DFT results

Task: estimate the SevenNet-l3i5 (machine-learned potential) result for LiBaAs (space group P-6m2, hexagonal) (+2.4% biaxial strain in the (0001) plane, other dimensions held).
Answer: frequency of the lowest Γ-point optical mode (negative values denote imaginary frequencies) 45.77 cm^-1